Simulation summary

## amorphous InGaZnO4 of low density (5.24 g/cm³), O atom (neighbours Zn at 2.01 Å (which has 4 O), In at 2.09 Å (5 O), In at 2.14 Å (6 O), Zn at 2.16 Å (3 O); 2.92 Å from the defect) at an O vacancy with one H 2.8 Å away (charge -1; as H on metal; the missing O was bonded to 2 Ga and 2 Zn; the metals nearest to the vacant site are Ga at 1.5 Å, Ga at 1.6 Å, Zn at 2.5 Å, Zn at 2.8 Å and Ga at 3.6 Å)
DFT-r2SCAN results
remark: such values missed their lab check; a learned potential made the glass; metals trap two of the electrons, and in HSE06 such forms are almost never as stable as charge +1
C_Q(¹⁷O): 2.53 MHz
quadrupole asymmetry parameter η: 0.81

## CuAl2 in I4/mcm, (100) surface, C16 structure, 18.0 Å slab, relaxed in the 1×1 cell, a cut that shares one atomic plane's atoms between the two sides, with Al outermost on both sides, on one of the slab's two faces, for the Al atom 0.90 Å below the outermost atom
DFT-r2SCAN results
outward displacement from the ideal bulk position: -0.14 Å
in-plane shift Δr$_∥$ from the bulk lattice site: 0.03 Å
net Bader charge: 0.47 e
shortest Al-Cu interatomic distance: 2.489 Å

## the reaction CH3CH(CH3)OH* → CH3CH(CH2)OH* + H* on Rh(111) precovered with 1.9 (MeCp) per nm², 1.57 nm² cell
harmonic transition-state theory on optB88-vdW//rev-vdW-DF2 results
remark: the same calculation in rev-vdW-DF2 missed its lab check on clean surfaces' barriers; any barrier to entering the layer is left out; may be too fast, as any rise to the separated fragments isn't counted
log10 of the unblocked reaction probability per gas-surface encounter at 300 °C (no blocking by the layer): -3.3

## O vacancy near the interface of SiO$_2$ on Si$_{0.75}$Ge$_{0.25}$(110) strained to Si, 2.4 Å into the amorphous SiO2 from interface 1, at a site bonded to 2 Si
HISS results
remark: one site in one model; not converged with the cell's size; the same calculation in HSE06 missed its lab check
U_eff = E(q+1) + E(q−1) − 2E(q) at q = +1: -2.72 eV

## splitting of the silicon model compound Si(SiH$_3$)(OH)$_2$-SiH$_3$ at the Si-Si bond by HF in water, 4 further explicit waters, etchant at 1 mol/L, associative path
ωB97M-V/SMD//B3LYP-D4 results
remark: this method missed its lab check; the change with temperature is unreliable
Gibbs free energy barrier at 80 °C (largest rise from the reactants or any preceding minimum): 79.0 kJ/mol
log10 of the Eyring rate constant per bond (s⁻¹) at 80 °C and 1 M etchant: 1.2

## gaseous Ru(CO), name: carbonylruthenium
G0W0@ωB97X-D3(BJ)//ωB97X-D3(BJ) results
remark: not checked against measurements
BE of occupied level 7 (levels counted from the highest, degeneracies grouped): 33.2 eV

## NH$_3$-assisted aqueous hydrolysis of the Si-O bond of Si(OH)$_3$-OGe(OH)$_3$ (a cluster model of SiGe's oxide), 3 further explicit waters, etchant at 1 mol/L, associative path
PBE0-D3(BJ)/SMD//B3LYP-D4 results
remark: this method missed its lab check
Gibbs free energy barrier at 25 °C (largest rise from the reactants or any preceding minimum): 62.9 kJ/mol
log10 of the Eyring rate constant per bond (s⁻¹) at 25 °C and 1 M etchant: 1.8

## Ce-doped monoclinic ZrO$_2$ (P21/c) with 12.5% of cation sites substituted, clamped to the polar phase's (001) plane at 0% biaxial strain, in its own lowest orientation, one quasi-random Zr28Ce4O64 cell
HSE06 on r²SCAN+rVV10 geometries results
remark: not checked against measurements
relative energy (polar Pca2_1 film = 0): -28.2 meV per formula unit